Computed values

We ran HISS on Mg_Ga-H complex near the a-HfO2/a-InGa3Zn2O8 interface (2.9 Å into the amorphous InGa3Zn2O8 from interface 1) (remark: one site in one model; the same calculation in HSE06 missed its lab check) and found that its transition level above valence band of amorphous InGa3Zn2O8 (+2/0) is 1.74 eV.

We ran ωB97M-V//ωB97X-D3(BJ) on gaseous FeBr2 (name: iron dibromide) and found that its change in the cation's energy on relaxing from the neutral's geometry is -0.17 eV and its change in the anion's energy on relaxing from the neutral's geometry is -0.02 eV.

When the etch step (*Si)2Si(OH)2 + HF(g) → (*Si)SiF(OH)2 + *SiH (HF breaking the Si-Si back bond; once the site has reacted with 1 H2O) on Si(100)-(2×1) slab fully H-capped at the dimers, one H per dimer atom (1.18 nm² cell) is calculated with RPBE//r2SCAN+rVV10 (remark: not checked against measurements), the adsorption energy before reaction (negative if bound) is -0.07 eV and the reaction energy (from the separated reactants to the product) is -0.76 eV.

We ran r2SCAN+rVV10 on a free-standing (011) film of 8 cation layers cut from polar orthorhombic (Pca21) HfO2 (polar axis c, with 1 × (F⁻ added on the positive face and O replaced by F on the negative face) per 37 Å² cell) (remark: not checked against measurements; the k-mesh can miss a band edge) and found that its ionisation energy (polarization's positive face) is 8.22 eV, its ionisation energy (polarization's negative face) is 6.14 eV, its electron affinity (polarization's positive face) is 3.96 eV, its electron affinity (polarization's negative face) is 1.88 eV and its calculated band gap (counting any surface states) is 4.26 eV.

We ran r2SCAN+rVV10 on one W atom on free-standing monolayer h-BN with a 21.8° tilt boundary of pentagons and heptagons, with N-N bonds (where it lands from above) and found that its Bader charge of W is 0.10 e, its Hirshfeld moment of W is 5.50 μB, its net spin moment is 6 μB, its shortest W-N distance is 2.66 Å and its shortest W-B distance is 2.83 Å.

When the reaction Zn(acac)* + F* → Zn vacancy + ZnF(acac)(g) at a top Zn atom (originally bonded to 4 F and 1 O) on fluorinated wz-ZnO(10-10), 11.9 F nm⁻² (1.34 nm² cell) is calculated with rev-vdW-DF2//r2SCAN+rVV10 (remark: not checked against measurements; the surface is metastable, as it has a lower form), the desorption energy of the etch product is 2.31 eV.

When gaseous GeH3Me (name: methylgermane) is calculated with binary-encounter-Bethe (BEB) theory on Hartree-Fock orbitals with an ωB97M-V threshold (remark: not checked against measurements), the peak total electron-impact ionization cross section is 7.57 Å² and the electron energy at the peak of the ionization cross section is 65 eV.

When Cr:Hf0.5Zr0.5O2 in the antipolar Pbca phase, 6.25 cation% Cr, with compensating V_O on 1.56% of O sites (stress-free, one quasi-random Hf15Zr15Cr2O63 cell) is calculated with r2SCAN+rVV10, the effective coordination number of Cr is 5.8, the mean bond length of Cr is 2.026 Å, the effective coordination number of Hf is 6.8, the mean bond length of Hf is 2.131 Å, the effective coordination number of Zr is 6.6 and the mean bond length of Zr is 2.138 Å.

We ran DD-RSH-CAM on a Mg interstitial defect in rutile (titanium(IV) oxide) (remark: a lower state may be missing; this method missed its lab check on levels) and found that its emission width at 300 K (hole capture at charge +1) is 0.75 eV.

When the aqueous cleavage of the Si-N bond of Si(NH2)2-NH in the ring Si(NH2)2NH(SiH2NH)2 (a cluster model of silicon nitride) by water (helped by H3PO4) (3 further explicit waters, etchant at 1 mol/L, an alternative to the lowest path found, associative path) is calculated with LC-ωPBE-D3(BJ)/SMD//B3LYP-D4 (remark: this method missed its lab check; ωB97M-V's Si-N barriers are far below those from measured etch rates), the Gibbs energy barrier at 25 °C (largest rise from the reactants or any minimum reached first) is 70.2 kJ/mol.

When the reaction Si-CH3 + HCl → Si-Cl + CH4 of one molecule with one Si-CH3 bond in organosilicate glass (SiCOH) with one methyl group to three Si (modelled as Si30C10O55H30) (at one 1.84 Å bond picked for a low transition state, with the attacked Si bonded to 3 O and 1 C, and the leaving C to 3 H and 1 Si at angles of 110°, 111° and 112° to the bond) is calculated with transition-state theory on r2SCAN+rVV10 (remark: not checked against measurements; the glass is a bond-switching model; no tunnelling or back reaction), the log10 of the prefactor in s⁻¹ (including the zero-point term, 900 °C) is 11.7.

When an isolated pair of neutral S and Cd atoms (lowest electronic state found, relative to the separate atoms) is calculated with scalar-relativistic r2SCAN (remark: not checked against measurements), the interaction energy (1.2 Å apart) is 45.98 eV, the interaction energy (1.3 Å apart) is 29.81 eV, the interaction energy (1.4 Å apart) is 19.03 eV, the interaction energy (1.5 Å apart) is 11.74 eV, the interaction energy (1.6 Å apart) is 6.822 eV and the interaction energy (1.8 Å apart) is 1.420 eV.